[r²SCAN] Ca₂NiSn₂ (C2/m, no. 12), neutral antisite nickel on the tin sublattice (Ni_Sn) (9-fold site), pure-element reservoirs, 30-atom supercell: defect formation energy = 1.94 eV
[PBEsol] AgVF₆ (R-3, no. 148), neutral vacancy on the silver sublattice (v_Ag), pure-element reservoirs, 32-atom supercell: defect formation energy = 1.40 eV
[SOGGA11] CuIrGeS₄ (Imma, no. 74), neutral antisite iridium on the germanium sublattice (Ir_Ge), pure-element reservoirs, 28-atom supercell (remark: doubtful): defect formation energy = 0.44 eV
[PBEsol] TaSi₃C₄ (Amm2, no. 38), neutral vacancy on the tantalum sublattice (V_Ta), pure-element reservoirs, 32-atom supercell: defect formation energy = 2.74 eV
[SG4] La2RuSi (R3m), neutral Ru vacancy, 28-atom cell, from the pure elements (remark: doubtful: it includes the strain energy of another functional's geometry): defect formation energy = 1.90 eV
[AM05] Pt7PdGe2Si6 (Pm), neutral Pt vacancy (site 4 of 7), 32-atom cell, from the pure elements (remark: doubtful: it includes the strain energy of another functional's geometry): defect formation energy = 2.33 eV
[HSE06] HfV2Ga4 (I4/mmm), neutral V-on-Hf antisite, 28-atom cell, from the pure elements (remark: doubtful: it includes the strain energy of another functional's geometry): defect formation energy = 0.71 eV
[HSE06] Ru₃Co (P-6m2, no. 187), neutral carbon interstitial defect (Cᵢ), Co-rich environment, 36 atoms per supercell (remark: doubtful: it includes the strain energy of another functional's geometry): defect formation energy = -0.74 eV